Relaxed structures from a DFT study of a free-standing 1.13 nm thick (111) film of Pt (Fm-3m); 5 atomic layers, with 7.5 O atoms/nm² adsorbed in an ordered layer on the top face

They can include metastable forms, forms that only their symmetry keeps from distorting, and reference structures, such as a clean host or a free molecule. Many lattices were held, and may come from another functional.

A film (1 O and 10 Pt atoms), relaxed in PBEsol:
11
Lattice="4.1548 2.3988 0 -1.3849 2.3988 0 0 0 24" pbc="T T F"
Pt 0.011 3.203 7.475
Pt 2.781 3.204 7.471
Pt 1.392 2.401 9.747
Pt -1.378 2.401 9.75
Pt -0.005 1.597 12.002
Pt 1.383 3.996 11.997
Pt 1.379 0.798 14.239
Pt 2.778 3.205 14.262
Pt -1.356 2.415 16.528
Pt 1.409 2.411 16.466
O 4.125 2.382 18.335

A film (1 O and 10 Pt atoms), relaxed in PBEsol:
11
Lattice="4.1548 2.3988 0 -1.3849 2.3988 0 0 0 24" pbc="T T F"
Pt 0.036 3.217 7.439
Pt 2.791 3.208 7.435
Pt -1.369 2.406 9.704
Pt 1.399 2.407 9.729
Pt 0.008 1.603 11.972
Pt 2.761 1.594 11.968
Pt 2.762 3.193 14.173
Pt 1.382 0.798 14.301
Pt 0.015 0.01 16.456
Pt 1.308 2.355 16.591
O 2.812 1.624 17.716

A film (1 O and 10 Pt atoms), relaxed in PBEsol:
11
Lattice="4.1548 2.3988 0 -1.3849 2.3988 0 0 0 24" pbc="T T F"
Pt 1.312 0.757 7.4
Pt 2.701 3.159 7.409
Pt 1.317 2.359 9.675
Pt 4.087 2.36 9.682
Pt -0.073 1.557 11.908
Pt 2.716 1.568 11.94
Pt 1.353 0.781 14.133
Pt 2.699 3.157 14.252
Pt 0.164 0.095 16.361
Pt 1.758 2.614 16.959
O 1.407 0.812 17.767
